First-principles data

## Cu₂ZnI₄ [I-42m]
DFT (PBEsol) results
elastic constant C13: 19.11 GPa
elastic constant C33: 34.43 GPa
elastic constant C44: 18.08 GPa
Poisson's ratio (Hill average): 0.273
longitudinal speed of sound in a polycrystal: 2.720 km/s
transverse speed of sound in a polycrystal: 1.520 km/s

## BeZn₄S₅ [I-4m2]
DFT (PBEsol) results
elastic constant C13: 66.29 GPa
elastic constant C33: 117.3 GPa
elastic constant C44: 52.11 GPa
Poisson's ratio (Hill average): 0.297
longitudinal speed of sound in a polycrystal: 5.825 km/s
transverse speed of sound in a polycrystal: 3.131 km/s

## RbScHgF₆ [P312]
DFT (PBEsol) results
elastic constant C13: 16.86 GPa
elastic constant C33: 21.96 GPa
elastic constant C44: 10.14 GPa
Poisson's ratio (Hill average): 0.341

## LaMn₁₂ [I4/mmm]
DFT (PBEsol) results
remark: doubtful
elastic constant C13: 136.1 GPa
elastic constant C33: 253.2 GPa
elastic constant C44: 82.83 GPa
largest spin moment on one atom: 1.260 μB
Poisson's ratio (Hill average): 0.312